Calculated properties

Calculations on a freestanding 1.18 nm thick membrane with (111) surface orientation, made of Mo (Im-3m) (13 atomic layers, with 5.8 N atoms/nm² adsorbed in an ordered layer on the top face) with PBEsol on rescaled r²SCAN geometries yield a DOS(E_F) normalised by the number of atoms in the conductor of 0.798 states/(eV atom). Calculations on Nb randomly substituted for Al in RuAl intermetallic (Pm-3m) (6.1 per 100 lattice sites, or 12% of the Al sites) with GGA-PBEsol yield a density of states at the Fermi level of 0.74 states/(eV atom). With r²SCAN on PBEsol geometries, we obtain for randomly placed Ti atoms on Rh sites in Rh (Fm-3m) (2.9 per 100 lattice sites) a density of states at the Fermi level of 1.1 states/(eV atom). With GGA-PBEsol, we obtain for Mo randomly substituted for Sc in Al3Sc intermetallic (Pm-3m) (2.9 per 100 lattice sites, or 12% of the Sc sites) a density of states at the Fermi level of 0.36 states/(eV atom).